When Al2Ga2PAs2Sb (P1) is calculated with PET-OMat-S (machine-learned potential), the average volume per atom is 24 Å³/atom.

When the (110) surface of Ti8Ta (I4/mmm) (6.1 Å film) is calculated with HSEsol, the workfunction is 4.0 eV.

We ran optB88-vdW on Ag1 Ca2 Sc1 Te4 (P2/m) and found that its average volume per atom is 30 Å³/atom.

We ran r2SCAN+D3(BJ) on Br1 Po1 Sc1 (Pmmn) and found that its average volume per atom is 32 Å³/atom.

When Mg2 Pd1 Zn5 (I4/mmm) is calculated with HSE06, the DOS near EF (about ±0.4 eV) is 0.265 states/eV per atom.

When the (10-10) surface of KFeMo2O8 (P-3m1) (4.9 Å film) is calculated with r²SCAN, the net magnetic moment μ is 0.4 μ_B/atom.

When Ga substituting for Pt in Sc4Pt2PdCu (R-3m) (1 in 8) is calculated with GGA-PBEsol (remark: doubtful), the energy of substitution is 1.1 eV.

We ran GGA-PBEsol on the (11-20) facet of Al2 H2 Sr1 (P-3m1) (6.8 Å slab) and found that its surface energy is 1.1 J m-2.

We ran GGA-PBEsol on a neutral Ar interstitial in Sc3ZnO (Pm-3m) (40-atom cell) and found that its DOS near EF (about ±0.4 eV) is 0.519 states/eV per atom.

When the (010) facet of Ge1 Pd3 (Pnma) (7.8 Å slab) is calculated with r2SCAN+SOC, the DOS near EF (about ±0.2 eV) is 0.464 states/eV per atom.

We ran HSE06 on a zirconium dopant on an aluminum site (Zr_Al) in Al1 O4 W1 (C2/m) (1/6 substitution) (remark: doubtful: it includes the strain energy of another functional's geometry) and found that its energy of substitution is 0.5 eV.

When the (100) surface of In4GaAs5 (I-4) (14.2 Å film) is calculated with HISS (remark: doubtful: it includes the strain energy of another functional's geometry), the surface energy is 1.0 J m-2.